formula, case, method, remark, Rh 3d5/2 core-level binding energy relative to E_F (calibrated against one experimental peak) [eV], rhodium 3d5/2 core-electron binding energy shift (ΔCEBE) from the same level in the substrate [eV], "Rh 3d5/2 CLS in the initial-state approximation, relative to the substrate peak [eV]", relaxation contribution to the Rh 3d5/2 chemical shift with respect to the substrate peak [eV]
uncovered (111) face of rhodium, "surface Rh atom (bonded to 9 Rh, and to 2 C of the adsorbate; 0.2 Å above the adsorbate-free surface's top heavy atom) beside intact adsorbed acetylacetone (enol), surface concentration Γ = 1.01 nm⁻²", r2SCAN ΔSCF on r2SCAN+rVV10 geometries, "its lab check passed, but had no case like this", 307.21, -0.01, -0.31, 0.30